{"compound": "TiN(111), with a full layer of F in the places of the next N versus amorphous SiO2 with 4.1 OH per nm²", "system": "initial uptake of tricarbonyl(trimethylenemethane)ruthenium after the inhibitor (dimethylamino)trimethylsilane (100 Pa; a layer with a one-molecule gap in each cell wherever it stays), precursor supplied at 10 Pa", "method": "transition-state theory on rev-vdW-DF2//r2SCAN+rVV10 (no better than guessing on published processes)", "remark": "this method missed its lab check on sticking probabilities; first steps on ideal surfaces, not a film's selectivity; one patch of a glass that a learned potential made; the reference surface relaxed to a lower form; the slab has a lower form; this approach missed its lab check on selectivity; uptake on F-covered TiN may be too high; uptake on SiO2 is rough", "log10 of the uptake rate on F-covered TiN over that on SiO2 (150 °C)": -2.7}